When the reaction MoOCl4 → MoOCl3* + Cl* (with one of the surface's O pulled off it and onto the Mo in the product's settled form) on F-terminated amorphous HfO2 (6.7 F nm⁻²) (slab cell with a surface area of 1.19 nm²) is calculated with optB88-vdW//r2SCAN+rVV10 (remark: not checked against measurements; one patch of a glass that a learned potential made; the slab has a lower form), the E(adsorbed products) − E(separated reactants), with the surface annealed is -1.79 eV.